VOF<sub>3</sub> in Pca2<sub>1</sub>, #29 | r2SCAN+rVV10 shifted to the HSE06 gap | absorption threshold for vertical transitions at α = 1 μm⁻¹ 5.26 eV | theoretical absorption threshold measured from the band-gap energy 0.23 eV | absorption threshold for vertical transitions at α = 10 μm⁻¹ 5.81 eV | direct optical absorption coefficient α at λ = 589 nm 0.00 per μm | ideal solar cell efficiency η (thickness L = 0.5 μm, direct absorption) 0.0 %
RbBiZnF6 in P-31c | r2SCAN shifted to the HSE06 gap | absorption threshold for vertical transitions at α = 1 μm⁻¹ 6.20 eV | theoretical absorption threshold measured from the band-gap energy 0.27 eV | absorption threshold for vertical transitions at α = 10 μm⁻¹ 6.40 eV | direct optical absorption coefficient α at λ = 589 nm 0.00 per μm | ideal solar cell efficiency η (thickness L = 0.5 μm, direct absorption) 0.0 %
C<sub>24</sub>H<sub>46</sub>Cl<sub>2</sub>P<sub>2</sub>Pt in P-1, #2 | r2SCAN+rVV10 shifted to the HSE06 gap | absorption threshold for vertical transitions at α = 1 μm⁻¹ 5.19 eV | theoretical absorption threshold measured from the band-gap energy 0.61 eV | absorption threshold for vertical transitions at α = 10 μm⁻¹ 5.22 eV | direct optical absorption coefficient α at λ = 589 nm 0.00 per μm | ideal solar cell efficiency η (thickness L = 0.5 μm, direct absorption) 0.0 %
Ba4Ta2O9 in P63/m | r2SCAN shifted to the HSE06 gap | absorption threshold for vertical transitions at α = 1 μm⁻¹ 5.74 eV | theoretical absorption threshold measured from the band-gap energy 0.15 eV | absorption threshold for vertical transitions at α = 10 μm⁻¹ 6.22 eV | direct optical absorption coefficient α at λ = 589 nm 0.00 per μm | ideal solar cell efficiency η (thickness L = 0.5 μm, direct absorption) 0.0 %
InSb(P2O7)2 in Pna21 | r2SCAN shifted to the HSE06 gap | absorption threshold for vertical transitions at α = 1 μm⁻¹ 5.71 eV | theoretical absorption threshold measured from the band-gap energy 0.39 eV | absorption threshold for vertical transitions at α = 10 μm⁻¹ 6.40 eV | direct optical absorption coefficient α at λ = 589 nm 0.00 per μm | ideal solar cell efficiency η (thickness L = 0.5 μm, direct absorption) 0.0 %
RbMgPuBr<sub>6</sub> in P-31c, #163 | r2SCAN+rVV10 shifted to the HSE06 gap | absorption threshold for vertical transitions at α = 1 μm⁻¹ 5.38 eV | theoretical absorption threshold measured from the band-gap energy 1.98 eV | absorption threshold for vertical transitions at α = 10 μm⁻¹ 5.93 eV | direct optical absorption coefficient α at λ = 589 nm 0.00 per μm | ideal solar cell efficiency η (thickness L = 0.5 μm, direct absorption) 0.2 %
MgCdSnF<sub>6</sub> in P312, #149 | r2SCAN shifted to the HSE06 gap | absorption threshold for vertical transitions at α = 1 μm⁻¹ 4.68 eV | theoretical absorption threshold measured from the band-gap energy 0.26 eV | absorption threshold for vertical transitions at α = 10 μm⁻¹ 5.06 eV | direct optical absorption coefficient α at λ = 589 nm 0.00 per μm | ideal solar cell efficiency η (thickness L = 0.5 μm, direct absorption) 0.0 %
Mg5MnO6 in C2/m | r2SCAN+U shifted to the HSE06 gap | absorption threshold for vertical transitions at α = 1 μm⁻¹ 5.37 eV | theoretical absorption threshold measured from the band-gap energy 1.12 eV | absorption threshold for vertical transitions at α = 10 μm⁻¹ 6.46 eV | direct optical absorption coefficient α at λ = 589 nm 0.00 per μm | ideal solar cell efficiency η (thickness L = 0.5 μm, direct absorption) 0.0 %
MgHfWO<sub>6</sub> in P4<sub>2</sub>nm, #102 | r2SCAN shifted to the HSE06 gap | absorption threshold for vertical transitions at α = 1 μm⁻¹ 4.44 eV | theoretical absorption threshold measured from the band-gap energy 0.47 eV | absorption threshold for vertical transitions at α = 10 μm⁻¹ 4.52 eV | direct optical absorption coefficient α at λ = 589 nm 0.00 per μm | ideal solar cell efficiency η (thickness L = 0.5 μm, direct absorption) 0.0 %
CsEuI<sub>3</sub> in P4/mbm, #127 | r2SCAN+rVV10 shifted to the HSE06 gap | absorption threshold for vertical transitions at α = 1 μm⁻¹ 3.58 eV | theoretical absorption threshold measured from the band-gap energy 0.08 eV | absorption threshold for vertical transitions at α = 10 μm⁻¹ 4.21 eV | direct optical absorption coefficient α at λ = 589 nm 0.00 per μm | ideal solar cell efficiency η (thickness L = 0.5 μm, direct absorption) 1.0 %
Rb<sub>3</sub>Mg<sub>2</sub>PaSe<sub>6</sub> in C2/m, #12 | r2SCAN+rVV10 shifted to the HSE06 gap | absorption threshold for vertical transitions at α = 1 μm⁻¹ 3.11 eV | theoretical absorption threshold measured from the band-gap energy 0.26 eV | absorption threshold for vertical transitions at α = 10 μm⁻¹ 3.29 eV | direct optical absorption coefficient α at λ = 589 nm 0.00 per μm | ideal solar cell efficiency η (thickness L = 0.5 μm, direct absorption) 3.4 %
SiH<sub>2</sub>ClF in Cmc2<sub>1</sub>, #36 | r2SCAN+rVV10 shifted to the HSE06 gap | absorption threshold for vertical transitions at α = 1 μm⁻¹ 7.23 eV | theoretical absorption threshold measured from the band-gap energy 0.52 eV | absorption threshold for vertical transitions at α = 10 μm⁻¹ 8.07 eV | direct optical absorption coefficient α at λ = 589 nm 0.00 per μm | ideal solar cell efficiency η (thickness L = 0.5 μm, direct absorption) 0.0 %